DFT results

1. OH-terminated amorphous SiO2 (4.1 OH nm⁻²), reaction O-[C4H12NSi]* + Hf(NEtMe)4 → O-Hf(NEtMe)3* + [C4H12NSi]NEtMe (Hf(NEtMe)4 = tetrakis(ethylmethylamido)hafnium) at a full inhibitor layer of bis(dimethylamino)dimethylsilane (bound by SiMe2(NMe2)2 + H* → SiC4H12N* + C2H7N; 2.1 per nm²), 10 Pa gas pressure, 1.45 nm² cell: transition-state theory on optB88-vdW//r2SCAN+rVV10 (remark: not checked against measurements; an unconfirmed saddle; one patch of a glass that a learned potential made; the separated products may be too high; the slab has a lower form; with estimated vibrations) log10 of net reaction events per site per second at 150 °C, disregarding competing reactions -23.6, log10 of net reaction events per site per second at 250 °C, disregarding competing reactions -20.6, log10 of net reaction events per site per second at 350 °C, disregarding competing reactions -18.5
2. clean (0001) facet of Ru, reaction [C2H3O2]* + Ru(tmm)(CO)3 → [C2H3O2]Ru(tmm)(CO)2* + CO (Ru(tmm)(CO)3 = tricarbonyl(trimethylenemethane)ruthenium) at a full inhibitor layer of acetic acid (bound by AcOH → C2H3O2* + ½ H2; 7.6 per nm²), 10 Pa gas pressure, 1.57 nm² cell: transition-state theory on optB88-vdW//r2SCAN+rVV10 (remark: not checked against measurements; an unconfirmed saddle; with estimated vibrations) log10 of net reaction events per site per second at 150 °C, disregarding competing reactions -22.3, log10 of net reaction events per site per second at 250 °C, disregarding competing reactions -18.3, log10 of net reaction events per site per second at 350 °C, disregarding competing reactions -15.5
3. β-Si3N4(0001) with 6.0 OH and 6.0 NH per nm², reaction O-H* + Mo(cht)(CO)3 → O-Mo(CO)3(cht·H)* (Mo(cht)(CO)3 = tricarbonyl(cycloheptatriene)molybdenum), 1.50 nm² cell, gas at 10 Pa: transition-state theory on optB88-vdW//r2SCAN+rVV10 (remark: r2SCAN+rVV10 missed its lab check on sticking probabilities; the product can fall back, so it assumes a further step that takes 1 s; the slab has a lower form; with estimated vibrations) log10 of net reaction events per site per second at 150 °C, disregarding competing reactions -7.6, log10 of net reaction events per site per second at 250 °C, disregarding competing reactions -9.1, log10 of net reaction events per site per second at 350 °C, disregarding competing reactions -10.2, log10 of net reaction events per site per second at 450 °C, disregarding competing reactions -10.9